Calculated properties

At the SevenNet-l3i5 (machine-learned potential) level, TiV2C2 in R-3m, #166 shows a minimum optical phonon frequency ω_min at the Γ point (imaginary modes negative) of 154.1 cm^-1.
According to DFT-LDA, WIr2Ni in P4/mmm, #123 has a minimum optical phonon frequency ω_min at the Γ point (imaginary modes negative) of -29.26 cm^-1.
According to MACE-MPA-0 (machine-learned potential), Ti2Ge2O7 in C2/m, #12 (remark: doubtful: it relaxed to a cell whose proportions differ from the given one's by over 8%) has a minimum optical phonon frequency ω_min at the Γ point (imaginary modes negative) of -80.47 cm^-1.
At the Tersoff (force field) level, Ge3Si in Pmma, #51 (+3% biaxial strain in the (010) plane) shows a minimum optical phonon frequency ω_min at the Γ point (imaginary modes negative) of 99.10 cm^-1.
At the HSE06 hybrid DFT level, CdBe3S3Se in Pmm2, #25 shows a minimum optical phonon frequency ω_min at the Γ point (imaginary modes negative) of 70.69 cm^-1.
According to r2SCAN meta-GGA, MgCdZn3Te5 in R3m, #160 has a minimum optical phonon frequency ω_min at the Γ point (imaginary modes negative) of 23.94 cm^-1, a Tr(κL)/3 at 300 K of 5.791 W/mK, a lattice thermal conductivity perpendicular to the c axis at 300 K of 6.773 W/mK and an isotopically pure lattice thermal conductivity κ_pure at 300 K, averaged over x, y and z of 5.964 W/mK.
At the r2SCAN+D3(BJ) level, Na2MgCl4 in Cmmm shows a minimum optical phonon frequency ω_min at the Γ point (imaginary modes negative) of 90.01 cm^-1, a direction-averaged optical dielectric constant of 2.428 and a direction-averaged n(0) of 1.558. In experiments on Na2MgCl4 (Pbam), the refractive index is 1.6 (at 589 nm, greatest principal value).
According to r2SCAN meta-GGA, HfSe in I41md, #109 has a minimum optical phonon frequency ω_min at the Γ point (imaginary modes negative) of 109.3 cm^-1.
According to DFT (PBEsol), Li2MgSnTe4 in P2/m has a minimum optical phonon frequency ω_min at the Γ point (imaginary modes negative) of 17.91 cm^-1.
At the r2SCAN meta-GGA level, NbAuAl2 in P4/mmm, #123 (-1% biaxial strain in the (100) plane) shows a minimum optical phonon frequency ω_min at the Γ point (imaginary modes negative) of 87.47 cm^-1.
According to DFT (PBEsol), Mg2Sc2Au4B in I4/mmm, #139 has a minimum optical phonon frequency ω_min at the Γ point (imaginary modes negative) of -26.29 cm^-1.
At the r2SCAN meta-GGA level, BaCaS2O8 in R-3, #148 shows a minimum optical phonon frequency ω_min at the Γ point (imaginary modes negative) of 87.58 cm^-1, a direction-averaged optical dielectric constant of 2.619, a direction-averaged n(0) of 1.618 and a signed birefringence (nε − nω) of -0.023.